Calculated properties

Within SevenNet-0 (machine-learned potential), ZrTaMn in Imma (remark: doubtful: it relaxed to a cell whose proportions differ from the given one's by over 8%) is found to have a bulk modulus of 172 GPa. Within PET-OMat-S (machine-learned potential), AlBi2FeO6 in R3 is found to have a bulk modulus of 115 GPa. NaLaHf2O6 in P4/mmm (at 12 GPa) was studied in GGA-PBE, where its bulk modulus equals 218 GPa. Within EAM (force field), CoPtNi2 in R-3m is found to have a bulk modulus of 183 GPa. anti-K2NiF4-type Ca4As2O was studied in GGA-PBEsol, where its bulk modulus equals 61 GPa. Within SevenNet-l3i5 (machine-learned potential), Ti2PbSnO6 in R-3 is found to have a bulk modulus of 79 GPa. Mg2SnSiN4 in I-4 was studied in DFT-LDA, where its bulk modulus equals 161 GPa. Within revPBE, lithium bismuthate in R-3 is found to have a bulk modulus of 53 GPa. Within GGA-PBEsol, copper zinc silicon selenide in I-4 is found to have a bulk modulus of 74 GPa. Within optB88-vdW, rhodium is found to have a bulk modulus of 260 GPa. Measurements on it find a bulk modulus of 270.4 GPa (298 K, isothermal). Within GGA-PBE, KSbS2 in R-3m is found to have a bulk modulus of 40 GPa. CsCl-type ScCd was studied in optB88-vdW, where its bulk modulus equals 72 GPa.